Simulation summary

Task: estimate the PBE0-D3(BJ)//ωB97X-D3(BJ) result for the gas-phase dissociative electron attachment e⁻ + SnF2Cl2 → SnFCl2 + F⁻ (remark: not checked against measurements).
Answer: 0 K thermochemical threshold energy 1.20 eV

Q: What does LAK with a full core hole on r2SCAN geometries give for a random O atom in amorphous In-Zn oxide (In:Zn = 1:3) (defect-free) (remark: such values missed their lab check; a learned potential made the glass)?
A: The ⟨E_onset⟩ of O K-edge XAS over the 11 sites bound to 1 In and 3 Zn (σ = 0.25 Mb, 1 eV smearing, energy scale set by the measured ZnO peak) is 531.80 eV, the mean O K-edge NEXAFS onset of the 6 sites having 4 Zn as bonded neighbours (threshold of 0.25 Mb, spectra broadened by 1 eV and calibrated to the experimental peak of ZnO) is 532.12 eV, the E_centroid (O K-edge XAS, 528–548 eV, 1 eV broadening, calibrated to expt. ZnO peak, avg. of 32 sites) is 538.45 eV, the O K-edge XANES centroid energy (min. of 32 sites, range 528–548 eV, broadening 1 eV, calibrated to the expt. ZnO peak) is 538.03 eV, the highest O K-edge XAS centroid among 32 sites (528–548 eV window, 1 eV broadening, aligned to the experimental peak of ZnO) is 539.04 eV and the site-to-site scatter of the normalized first moment of the O K-edge absorption spectrum (1σ, 32 sites) is 0.20 eV.

Q: What does r2SCAN+rVV10 give for lone Zn atom on a substrate-free pristine 1T-HfSe2 single layer (remark: this method missed its lab check)?
A: The −ΔE_ads at the most stable site, relative to the free atom is 0.20 eV and the adsorption energy at the most stable site relative to bulk Zn, negative if more stable than the bulk is 1.48 eV.

Q: What does transition-state theory on rev-vdW-DF2//r2SCAN+rVV10 give for the reaction Mo(CO)6 → Mo(CO)5* + CO on Cu2O(100) with bridging OH at an areal density of 5.6/nm², standing in for copper's native oxide (supercell area 1.43 nm², p_gas = 10 Pa) (remark: this method missed its lab check on sticking probabilities)?
A: The Arrhenius Ea of the reaction from the adsorbed state at 250 °C is 1.06 eV, the base-10 logarithm of the unimolecular rate constant from the adsorbed state in s⁻¹ at 250 °C is 1.8, the log10 of the backward rate constant (s⁻¹) at 250 °C is 8.5 and the log10 of the reactive sticking probability at 250 °C is -12.2.

Task: estimate the DFT (r2SCAN) result for an O atom (bonded to 1 In, 1 Ga and 2 Zn; 3.35 Å from the defect) at interstitial H (charge -1; as a hydroxyl; nearest metals Ga at 2.4 Å, Ga at 2.5 Å, Zn at 2.5 Å, Ga at 2.6 Å and In at 2.7 Å) in amorphous InGaZnO4 cooled from the melt at 3 K/ps (remark: not checked against measurements; a learned potential made the glass; metals trap two of the electrons, and in HSE06 such forms are almost never as stable as charge +1; includes a lasting rearrangement of the glass; without the cell's charged background, about 0.2 eV higher per unit of positive charge; with the core hole its sign may differ).
Answer: O 1s BE shift (initial state only) vs. mean O BE of the defect-free film 0.36 eV and defect-induced initial-state shift in the O 1s binding energy of the same atom 0.12 eV

Task: estimate the PW6B95-D3(BJ)//ωB97X-D3(BJ) result for an intermediate of the gas-phase ligand exchange Ir(acac)(CO)2 + Si2H6 → IrH(CO)2 + CH3C(O)CHC(CH3)OSiH2SiH3 (singlet, whose only reacting bonds are the old Ir-O and the new Ir-H; acac: acetylacetonate) (remark: not checked against measurements).
Answer: 298 K enthalpy referenced to the isolated reactants -30.5 kJ/mol

Q: What does rev-vdW-DF2 give for CH3NHCCH adsorbed on Al/Co-terminated CoAl(110)?
A: The change in zero-point energy upon adsorption is 0.06 eV, the total net Bader charge summed over the adsorbate atoms is -0.98 e, the adsorption-induced work function change at a coverage of one adsorbate per 0.91 nm² is -1.01 eV and the largest harmonic frequency of the adsorbed species is 3355 cm⁻¹.

Task: estimate the RPBE result for the vacancy-mediated Sc self-diffusion jump in ScAl3 (space group Pm-3m) (jump vector (1, 0, 0) in fractional coordinates, jump length 4.09 Å) (remark: not checked against measurements; may depend on the cell's size; another atom leaves its site on the way).
Answer: activation barrier for the jump 4.76 eV

Q: What does HSE06 on r2SCAN+rVV10 geometries give for zincblende Ga0.75Sc0.25N with 16.7% Gd cation substitution (zero stress, one Ga28Sc12Gd8N48 special quasirandom structure (SQS)) (remark: this method missed its lab check; 4f levels left out)?
A: The theoretical band gap (counting any defect levels) is 3.17 eV.

Q: What does PBEsol on rescaled r2SCAN geometries give for a suspended 0.64 nm diameter [0001]-oriented nanowire of Ru (space group P63/mmc) (10 atoms per unit cell)?
A: The largest local magnetic moment on any atom is 0.96 Bohr magnetons, the minimum local magnetic moment (negative if antiparallel to the largest) is -0.68 Bohr magnetons and the net total of the atom-resolved magnetic moments (10-atom cell) is 1.29 Bohr magnetons.

Task: estimate the r2SCAN ΔSCF on r2SCAN+rVV10 geometries result for an O atom (bonded to H, and to 3 Mo of the surface) of intact adsorbed OH on Mo(110)-(2×1) with 0.5 ML of O in threefold hollow sites (adsorbed at an areal density of 0.89/nm²).
Answer: O 1s core-electron binding energy (CEBE) from EF on a scale anchored to one measured line 532.12 eV

Task: estimate the optB88-vdW//rev-vdW-DF2 result for the reaction TiBr4* + Si* → TiBr3* + SiBr* on Si/Ti-terminated C54-TiSi2(131) (axes a < b < c) (remark: this method puts whole depositions too far uphill).
Answer: reaction energy E_rxn, non-interacting separate adsorbates 0.42 eV